Simulation summary

We ran DFT (r2SCAN) on SiGe:N (F-43m, N_N = 8.7×10²⁰ cm⁻³, 3.7% of Si sites) (periodically doped ordered alloy, neutral impurities, r2SCAN cell parameters from before doping, excluding SOC) (remark: not checked against measurements) and found that its calculated average energy of the dopant-induced band in the gap above E$_v$ is 0.32 eV, its calculated E$_{min}$ − E$_{VBM}$ for the impurity band in the gap is -0.20 eV, its calculated highest energy of the in-gap dopant band relative to the VB edge is 0.74 eV, its occupied fraction of the impurity-derived gap states is 50 %, its in-gap IB weight on N is 15 % and its contribution of the atoms neighboring N to the in-gap impurity band is 35 %. When B-doped InGaZnO$_4$ (R3m, 25% of Ga sites substituted, 3.1×10²¹ cm⁻³) (crystal with Ga and Zn in separate layers, periodic array of neutral dopants, at the undoped r2SCAN lattice, site symmetry 3m, no spin-orbit coupling) is calculated with LAK on r2SCAN geometries (remark: not checked against measurements; the valence band edge is ill-defined), the calculated average energy of the dopant-induced band in the gap above E$_v$ is 0.20 eV, the calculated E$_{min}$ − E$_{VBM}$ for the impurity band in the gap is 0.07 eV, the calculated highest energy of the in-gap dopant band relative to the VB edge is 0.35 eV, the occupied fraction of the impurity-derived gap states is 100 %, the in-gap IB weight on B is 0.0 % and the contribution of the atoms neighboring B to the in-gap impurity band is 41 %. When 4H-SiC (space group P6₃mc) with 0.781% of the C atoms replaced by Ge (3.8×10²⁰ cm⁻³) (periodic supercell, dopant charge state q = 0, k site next to 4 Si, undoped r2SCAN cell parameters, site point group 3m, SOC not included) is calculated with DFT (r2SCAN) (remark: not checked against measurements; another form is close in energy, and other methods may prefer it; the valence band edge is ill-defined), the calculated average energy of the dopant-induced band in the gap above E$_v$ is 0.23 eV, the calculated E$_{min}$ − E$_{VBM}$ for the impurity band in the gap is 0.09 eV, the calculated highest energy of the in-gap dopant band relative to the VB edge is 0.42 eV, the occupied fraction of the impurity-derived gap states is 100 %, the in-gap IB weight on Ge is 23 % and the contribution of the atoms neighboring Ge to the in-gap impurity band is 15 %. When ZnO (space group P63mc) doped with 2.6×10²¹ cm⁻³ Sn (6.25% of the Zn sublattice) (neutral dopants in a periodic supercell, undoped r2SCAN lattice parameters, without SOC) is calculated with TASK on r2SCAN geometries (remark: not checked against measurements), the calculated average energy of the dopant-induced band in the gap above E$_v$ is 1.30 eV, the calculated E$_{min}$ − E$_{VBM}$ for the impurity band in the gap is 0.61 eV, the calculated highest energy of the in-gap dopant band relative to the VB edge is 1.53 eV, the occupied fraction of the impurity-derived gap states is 100 %, the in-gap IB weight on Sn is 26 % and the contribution of the atoms neighboring Sn to the in-gap impurity band is 53 %. When 4H-SiC (space group P6₃mc) with 0.781% of the C atoms replaced by Sn (3.8×10²⁰ cm⁻³) (neutral dopant in a periodic supercell, hexagonal site with 4 Si neighbors, undoped r2SCAN lattice parameters, 3m site symmetry, without SOC) is calculated with TASK on r2SCAN geometries (remark: not checked against measurements; another form is close in energy, and other methods may prefer it), the calculated average energy of the dopant-induced band in the gap above E$_v$ is 0.79 eV, the calculated E$_{min}$ − E$_{VBM}$ for the impurity band in the gap is 0.58 eV, the calculated highest energy of the in-gap dopant band relative to the VB edge is 1.12 eV, the occupied fraction of the impurity-derived gap states is 100 %, the in-gap IB weight on Sn is 33 % and the contribution of the atoms neighboring Sn to the in-gap impurity band is 19 %. When InGaZnO4 (R3m) with Sb on 11.1% of the Ga sites (1.4×10²¹ cm⁻³) (crystal with Ga and Zn in separate layers, periodic array of neutral dopants, at the undoped r2SCAN lattice, no spin-orbit coupling) is calculated with DFT (r2SCAN) (remark: not checked against measurements), the calculated average energy of the dopant-induced band in the gap above E$_v$ is 1.61 eV, the calculated E$_{min}$ − E$_{VBM}$ for the impurity band in the gap is 1.04 eV, the calculated highest energy of the in-gap dopant band relative to the VB edge is 1.75 eV, the occupied fraction of the impurity-derived gap states is 100 %, the in-gap IB weight on Sb is 29 % and the contribution of the atoms neighboring Sb to the in-gap impurity band is 46 %. When GaN (space group P63mc) doped with 1.2×10²¹ cm⁻³ Te (2.78% of the N sublattice) (neutral dopants in a periodic supercell, undoped r2SCAN lattice parameters, without SOC) is calculated with TASK on r2SCAN geometries (remark: not checked against measurements; the valence band edge is ill-defined), the calculated average energy of the dopant-induced band in the gap above E$_v$ is 0.09 eV, the calculated E$_{min}$ − E$_{VBM}$ for the impurity band in the gap is -0.05 eV, the calculated highest energy of the in-gap dopant band relative to the VB edge is 0.29 eV, the occupied fraction of the impurity-derived gap states is 100 %, the in-gap IB weight on Te is 25 % and the contribution of the atoms neighboring Te to the in-gap impurity band is 9 %. We ran DFT (r2SCAN) on rhombohedral (R3m) InGaZnO$_4$ in which 4% of the Ga is replaced by Sb ([Sb] = 4.9×10²⁰ cm⁻³) (Ga and Zn ordered into separate layers, periodic impurities in the neutral charge state, lattice vectors from r2SCAN before doping, SOC off) (remark: not checked against measurements) and found that its calculated average energy of the dopant-induced band in the gap above E$_v$ is 1.58 eV, its calculated E$_{min}$ − E$_{VBM}$ for the impurity band in the gap is 1.30 eV, its calculated highest energy of the in-gap dopant band relative to the VB edge is 1.65 eV, its occupied fraction of the impurity-derived gap states is 100 %, its in-gap IB weight on Sb is 28 % and its contribution of the atoms neighboring Sb to the in-gap impurity band is 43 %. When 4H-SiC (space group P6₃mc) with 1.56% of the C atoms replaced by Ge (7.6×10²⁰ cm⁻³) (periodic supercell, dopant charge state q = 0, k site next to 4 Si, undoped r2SCAN cell parameters, site point group 3m, SOC not included) is calculated with DFT (r2SCAN) (remark: not checked against measurements; another form is close in energy, and other methods may prefer it; the valence band edge is ill-defined), the calculated average energy of the dopant-induced band in the gap above E$_v$ is 0.23 eV, the calculated E$_{min}$ − E$_{VBM}$ for the impurity band in the gap is -0.03 eV, the calculated highest energy of the in-gap dopant band relative to the VB edge is 0.42 eV, the occupied fraction of the impurity-derived gap states is 100 %, the in-gap IB weight on Ge is 23 % and the contribution of the atoms neighboring Ge to the in-gap impurity band is 16 %. When the monoclinic β polymorph of Ga$_2$O$_3$ (C2/m) with Ga-site La doping (site fraction 8.33%, dopant density 3.2×10²¹/cm³) (neutral dopants periodically arranged on sites with 6-fold oxygen coordination, undoped lattice constants from r2SCAN, SOC omitted) is calculated with HSE06 on r2SCAN geometries (remark: not checked against measurements), the calculated average energy of the dopant-induced band in the gap above E$_v$ is 0.12 eV, the calculated E$_{min}$ − E$_{VBM}$ for the impurity band in the gap is 0.07 eV, the calculated highest energy of the in-gap dopant band relative to the VB edge is 0.17 eV, the occupied fraction of the impurity-derived gap states is 100 %, the in-gap IB weight on La is 7 % and the contribution of the atoms neighboring La to the in-gap impurity band is 53 %. We ran TASK on r2SCAN geometries on rhombohedral (R3m) InGaZnO$_4$ in which 6.25% of the In is replaced by Sb ([Sb] = 7.7×10²⁰ cm⁻³) (Ga and Zn ordered into separate layers, periodic impurities in the neutral charge state, lattice vectors from r2SCAN before doping, SOC off) (remark: not checked against measurements) and found that its calculated average energy of the dopant-induced band in the gap above E$_v$ is 1.76 eV, its calculated E$_{min}$ − E$_{VBM}$ for the impurity band in the gap is 1.61 eV, its calculated highest energy of the in-gap dopant band relative to the VB edge is 1.79 eV, its occupied fraction of the impurity-derived gap states is 100 %, its in-gap IB weight on Sb is 32 % and its contribution of the atoms neighboring Sb to the in-gap impurity band is 54 %. We ran LAK on r2SCAN geometries on Sb-doped InGaZnO$_4$ (R3m, 25% of Zn sites substituted, 3.1×10²¹ cm⁻³) (crystalline, Ga and Zn in distinct layers, ordered neutral dopants, lattice constants fixed at pristine r2SCAN values, dopant site symmetry m, SOC neglected) (remark: not checked against measurements; its carriers are neither clearly free nor bound; the valence band edge is ill-defined) and found that its calculated average energy of the dopant-induced band in the gap above E$_v$ is 1.29 eV, its calculated E$_{min}$ − E$_{VBM}$ for the impurity band in the gap is 0.49 eV, its calculated highest energy of the in-gap dopant band relative to the VB edge is 1.57 eV, its occupied fraction of the impurity-derived gap states is 100 %, its in-gap IB weight on Sb is 31 % and its contribution of the atoms neighboring Sb to the in-gap impurity band is 50 %. When the 4H polytype of SiC (P6₃mc) with tellurium substituted for 2.08% of its silicon atoms (1.0×10²¹ dopants per cm³) (neutral dopant in a periodic supercell, hexagonal site with 4 C neighbors, undoped r2SCAN lattice parameters, 3m site symmetry, without SOC) is calculated with TASK on r2SCAN geometries (remark: not checked against measurements; another form is close in energy, and other methods may prefer it), the calculated average energy of the dopant-induced band in the gap above E$_v$ is 1.99 eV, the calculated E$_{min}$ − E$_{VBM}$ for the impurity band in the gap is 1.70 eV, the calculated highest energy of the in-gap dopant band relative to the VB edge is 2.07 eV, the occupied fraction of the impurity-derived gap states is 100 %, the in-gap IB weight on Te is 33 % and the contribution of the atoms neighboring Te to the in-gap impurity band is 34 %. When 3C-SiC (F-43m) with Sb on 1.56% of the C sites (7.6×10²⁰ cm⁻³) (periodic array of neutral dopants, at the undoped r2SCAN lattice, no spin-orbit coupling) is calculated with TASK on r2SCAN geometries (remark: not checked against measurements; the valence band edge is ill-defined), the calculated average energy of the dopant-induced band in the gap above E$_v$ is 0.22 eV, the calculated E$_{min}$ − E$_{VBM}$ for the impurity band in the gap is 0.02 eV, the calculated highest energy of the in-gap dopant band relative to the VB edge is 0.37 eV, the occupied fraction of the impurity-derived gap states is 100 %, the in-gap IB weight on Sb is 27 % and the contribution of the atoms neighboring Sb to the in-gap impurity band is 10 %. We ran HSE06 on r2SCAN geometries on β-Ga2O3 (C2/m) with La on 4.17% of the Ga sites (1.6×10²¹ cm⁻³) (periodic array of neutral dopants, site beside 6 O, at the undoped r2SCAN lattice, site symmetry m, no spin-orbit coupling) (remark: not checked against measurements) and found that its calculated average energy of the dopant-induced band in the gap above E$_v$ is 0.12 eV, its calculated E$_{min}$ − E$_{VBM}$ for the impurity band in the gap is 0.06 eV, its calculated highest energy of the in-gap dopant band relative to the VB edge is 0.15 eV, its occupied fraction of the impurity-derived gap states is 100 %, its in-gap IB weight on La is 6 % and its contribution of the atoms neighboring La to the in-gap impurity band is 52 %. We ran TASK on r2SCAN geometries on SnO2 (P42/mnm) with Ce on 4.17% of the Sn sites (1.1×10²¹ cm⁻³) (periodic array of neutral dopants, at the undoped r2SCAN lattice, no spin-orbit coupling) (remark: not checked against measurements) and found that its calculated average energy of the dopant-induced band in the gap above E$_v$ is 2.67 eV, its calculated E$_{min}$ − E$_{VBM}$ for the impurity band in the gap is 2.67 eV, its calculated highest energy of the in-gap dopant band relative to the VB edge is 2.67 eV, its occupied fraction of the impurity-derived gap states is 0.0 %, its in-gap IB weight on Ce is 100 % and its contribution of the atoms neighboring Ce to the in-gap impurity band is 0.0 %.